Calculated properties

Calculations on a sheet of HfSSe (P3m1) (2 layers) with PBE+D3(BJ) yield an ionization potential of 5.72 eV.

With PBE, we obtain for a neutral silicon antisite on the germanium site (Si_Ge) in GeSi4 (R-3m, rhombohedral) (30-atom host supercell, Ge-rich regime) a formation energy of -0.07 eV.

With SevenNet-l3i5+D3(BJ) (machine-learned potential), we obtain for a neutral Cd vacancy (site 4 of 4) in PbCd2SeTe2 (Cm) (36-atom cell, from the pure elements) a formation energy of 1.06 eV.

With PBE0, we obtain for HfSnS4 (P-3m1, trigonal) a calculated largest energy gap near the Fermi level of 2.528 eV and a calculated energy gap between occupied and unoccupied states of 2.528 eV.

With TPSS, we obtain for a neutral Li-on-Ta antisite in ferroelectric LiTaO3 (R3c) (40-atom cell) a calculated largest energy gap near the Fermi level of 3.662 eV and a calculated energy gap between occupied and unoccupied states of 0.000 eV. In experiments on undoped LiTaO3 (R3c), the band gap is 4.7 eV.

With PBE+D3(BJ), we obtain for SnCuO2 (P4mm, tetragonal) a mean atomic volume of 15.3 Å^3/atom.

With PET-OMat-S (machine-learned potential), we obtain for LiInO2 (R-3m) a mean atomic volume of 11.2 Å^3/atom.

With LDA, we obtain for WMo2CrN4 (P-3m1, trigonal) a lowest zone-center optical phonon frequency (negative if imaginary) of 109.9 cm^-1.

Calculations on the Mg2AsCl (11-20) surface (R3m, rhombohedral) (10.9 Å slab) with PBEsol yield an electron affinity (EA) of 3.81 eV.

With vdW-DF, we obtain for a neutral Y vacancy in YC6 (P63/mmc) (42-atom cell) an electronic DOS in a window of about ±0.4 eV centered on the Fermi energy of 0.209 states/eV per atom.

With PBEsol, we obtain for a niobium substitutional on hafnium (Nb_Hf) in HfZrTiN3 (P3m1, trigonal) (1 of 4 replaced) an electronic DOS in a window of about ±0.4 eV centered on the Fermi energy of 0.353 states/eV per atom.

With LDA, we obtain for TiNbSi4 (F222) an electronic DOS in a window of about ±0.4 eV centered on the Fermi energy of 0.273 states/eV per atom.

With vdW-DF-C09, we obtain for a titanium substitutional on zirconium (Ti_Zr) in SiZrO4 (I-4m2, tetragonal) ((001) biaxial strain ε∥ = -3.6% (ordered-cell indexing), 1 of 5 sublattice sites) (remark: doubtful: it includes the strain energy of another functional's geometry) a ΔE_sub of 0.07 eV.

With r2SCAN+D3(BJ), we obtain for a 2D sheet of W2Se3S (Cm, monoclinic) (2 layers thick) a calculated minimum direct band gap of 1.622 eV.

Calculations on Al6NP2As3 (Cm, monoclinic) with r²SCAN yield a hole effective mass mh* harmonically averaged over directions of 0.402 m_0.

Calculations on ScGa2AlO6 (R3, rhombohedral) with PBE yield a unit-cell parameter a of 5.093 Å and a unit-cell parameter c of 13.59 Å.